Simulation summary

When a substitutional cadmium impurity at the aluminum site in Ga3AlO6 [No. 146] (substituted fraction x = 1/4) is calculated with GGA-PBE (remark: doubtful), the total magnetic moment per cell is 1 μB.

When a (100)-cut slab of CoNiSi4 (~8 Å slab cut parallel to {110} of the cubic parent structure, with Pt occupying the outermost Co sites) is calculated with GGA-PBEsol, the work function is 4.87 eV.